When B2CoNi (space group P21/m, monoclinic) (-1.5% uniaxial strain parallel to [100]) is calculated with SCAN, the electronic DOS in a window of about ±0.2 eV centered on the Fermi energy is 0.446 states/eV per atom.